Calculated properties

crystal; symmetry; system; theory; remark; formation energy [eV]; experimental value
Li₇Mg; P-6m2; V_Li⁰ center (site 3 of 3), supercell size: 48 atoms, chemical potential limit: Mg-rich; SevenNet-0 (machine-learned potential); -; 0.52; -
In₅GaP₆; P-4m2; Ga_In⁰ center (site 1 of 3), 24-atom cell, μi = μi(pure element); MACE-MPA-0+D3(BJ) (machine-learned potential); -; -0.34; -
TiZrPTe₂; -; V_Te⁰ center (next to 1 Ti and 2 Zr) in a sheet, 20-atom cell, μi = μi(pure element); PET-MAD-S 1.6 (machine-learned potential); -; 2.16; -
NaH; I4/mmm; Hᵢ⁰ center, (001) biaxial strain ε = +0.5%, 32-atom cell, H-rich limit; r2SCAN+rVV10; doubtful: it includes the strain energy of another functional's geometry; 1.92; -
Al₂TaVO₈; Cm; Vac_O⁰ center (site 5 of 8), 36-atom cell, μi = μi(pure element); r2SCAN; doubtful: it includes the strain energy of another functional's geometry; 4.18; -
Cd2HgS3; P3m1; neutral Cd vacancy (site 1 of 4), 36-atom cell, from the pure elements; rSCAN; doubtful: it includes the strain energy of another functional's geometry; 4.16; -
ZrTe₂; P-3m1; Zrᵢ⁰ center, (0001) biaxial strain ε = -0.75%, 27-atom cell, Zr-rich limit; LDA; doubtful: it includes the strain energy of another functional's geometry; -0.99; -
L12 Fe₃Ge; -; V_Fe⁰ center, supercell size: 32 atoms, chemical potential limit: Fe-rich; PET-OMat-S (machine-learned potential); -; 1.11; -
Y₃Ti₃Al₂C₂; P4mm; Tiᵢ⁰ center, 30-atom cell, μi = μi(pure element); PBE; -; 1.03; -
15R-SiC; -; V_C⁰ center (site 1 of 5), supercell size: 40 atoms, chemical potential limit: Si-rich; revPBE+D3(BJ); doubtful: it includes the strain energy of another functional's geometry; 3.68; -
GaAlN2; P3m1; neutral Al vacancy, 36-atom cell, from the pure elements; PW91; doubtful: it includes the strain energy of another functional's geometry; 9.19; -
NiSi₃P₄; I-42m; V_Si⁰ center (site 1 of 2), 32-atom cell, μi = μi(pure element); WC; doubtful: it includes the strain energy of another functional's geometry; 2.17; -
GeC; P3m1; V_C⁰ center (site 3 of 5), supercell size: 30 atoms, chemical potential limit: C-rich; PBEsol; -; 2.54; -
Hf2Te3S3; -; neutral Te vacancy (next to 1 S) in a sheet, 32-atom cell, from the pure elements; PET-MAD-S 1.6 (machine-learned potential); -; -0.17; -
GeSi₂N₄; Pm; V_N⁰ center (site 8 of 8), 28-atom cell, μi = μi(pure element); PBEsol; doubtful; 5.49; -
GaS; -; Ga_S⁰ center in a sheet, supercell size: 36 atoms, chemical potential limit: S-rich; PBE; doubtful: it includes the strain energy of another functional's geometry; 5.17; -
cubic Laves phase SrPt₂; -; V_Pt⁰ center, supercell size: 24 atoms, chemical potential limit: Pt-rich; PBE; -; 2.00; -
In3N2As; P63mc; neutral As vacancy, 36-atom cell, from the pure elements; PET-MAD-S 1.6 (machine-learned potential); -; -0.32; -
Mo₂STe₃; P3m1; V_Te⁰ center (site 2 of 3), 24-atom cell, μi = μi(pure element); LDA; doubtful: it includes the strain energy of another functional's geometry; 2.77; -
GaAl3As4; Amm2; neutral Ga interstitial, 64-atom cell, from the pure elements; r2SCAN; doubtful; 3.20; -
rhombohedral graphite (C); R-3m; neutral C vacancy, under -0.75% of biaxial strain in the (0001) plane, 32-atom cell, from the pure elements; LDA; doubtful: it includes the strain energy of another functional's geometry; 8.23; C (graphite, P63/mmc): vacancy formation energy 7 eV (experimental estimate)
TeSe; C2; Hᵢ⁰ center, supercell size: 36 atoms, chemical potential limit: Se-rich; r2SCAN; doubtful: it includes the strain energy of another functional's geometry; 0.95; -
Ge3Si; P3m1; neutral Si-on-Ge antisite (site 3 of 6), 32-atom cell, Si-rich; RPBE; doubtful: it includes the strain energy of another functional's geometry; -0.02; -
LuTe₂; P4/nmm; Luᵢ⁰ center, supercell size: 24 atoms, chemical potential limit: Te-rich; r2SCAN; doubtful: it includes the strain energy of another functional's geometry; 6.31; -